crystal  space group  system  functional  remark  result
Ca-Ni-Pt compound CaNiPt4  P-6m2  (10-10) surface  DFT-r2SCAN  on the CaPt side of (10−10), with the saddle 0.82 eV below the gas  ΔE‡_diss from H2O(g) (r²SCAN) 0.00 eV
nickel palladium boride Ni12Pd4B  Im-3m  (111) surface  DFT-r2SCAN  on the B side of (111), with the saddle 0.32 eV below the gas  ΔE‡_diss from H2O(g) (r²SCAN) 0.00 eV
Ru-Zn-Sn compound Ru2ZnSn  P63/mmc  (11-20) surface  DFT-r2SCAN  on (11−20), with the saddle 0.06 eV below the gas  ΔE‡_diss from H2O(g) (r²SCAN) 0.00 eV
Ni7Ge3  C2/m  (100) surface  DFT-r2SCAN  on (100), next to Ni  ΔE‡_diss from H2O(g) (r²SCAN) 0.72 eV; ΔE‡_diss(H2O*, r²SCAN) 1.21 eV; transition-state energy ETS for dissociative adsorption of H2O (r²SCAN) 0.72 eV
Ta-Ni-Bi compound TaNi4Bi  P4/nmm  (001) surface  DFT-r2SCAN  on (001), O nearest to Bi, H to Bi and Ni  ΔE‡_diss from H2O(g) (r²SCAN) 2.12 eV; ΔE‡_diss(H2O*, r²SCAN) 2.26 eV; transition-state energy ETS for dissociative adsorption of H2O (r²SCAN) 2.12 eV
chromium oxide Cr3O5  Cmcm  (110) surface  the study of a molecule's splitting in DFT (r2SCAN, on a path from the gas that only a learned potential relaxed)  on (110)  ΔE‡_diss from H2O(g) (r²SCAN) 0.00 eV
hafnium nitride Hf5N6  P-3m1  (0001) surface  DFT-r2SCAN  on (0001), with the saddle 0.09 eV below the gas  ΔE‡_diss from H2O(g) (r²SCAN) 0.00 eV
tantalum gold carbide Ta6Au5C4  R-3m  (0001) surface  DFT-r2SCAN  on (0001), next to Au  ΔE‡_diss from H2O(g) (r²SCAN) 1.40 eV; ΔE‡_diss(H2O*, r²SCAN) 1.64 eV; transition-state energy ETS for dissociative adsorption of H2O (r²SCAN) 1.40 eV; DFT-r2SCAN energy of side-by-side H2O dissociation products 1.09 eV
Ta-W-Au compound Ta2WAu  P4/nmm  (001) surface  DFT-r2SCAN  on (001), next to Au  ΔE‡_diss from H2O(g) (r²SCAN) 0.96 eV; ΔE‡_diss(H2O*, r²SCAN) 1.21 eV; transition-state energy ETS for dissociative adsorption of H2O (r²SCAN) 0.96 eV; DFT-r2SCAN energy of side-by-side H2O dissociation products 0.24 eV